Calculated properties

amorphous SiO2 with 4.1 OH per nm², band of the rock of CH3 bonded to C (mixed with the C-C stretch of CH3 bonded to C; the 2nd highest in wavenumber of 3 such; one mode per cell) at the reacting site after the step O-H* + SiMe3(OEt) → O-SiMe2(OEt)* + CH4, 1.5 nm² cell / r²SCAN+rVV10 (remark: not checked against measurements; one small patch, and a learned potential made the glass; the product may have lower forms) / out-of-plane IR intensity per cell 8.7 km/mol